WC gives RhRu₂Sc₃ (P-3m1) (remark: doubtful: it includes the strain energy of another functional's geometry) an energy of mixing from ScRh and ScRu in the Pm-3m structure of -25.17 meV/atom.